Computed values

rev-vdW-DF2 run on bare monoclinic HfO2(-111), ordered monolayer of the thiol C6H6S (R-SH → RS* + H*, R = phenyl, H* on a surface anion) (remark: this kind of calculation missed its lab check; at one density or more, protons moved, so the layer isn't quite the equation's product) finished: surface density that minimises the energy per molecule, of the two values 2.29 and 4.58 = 2.29 molecules/nm²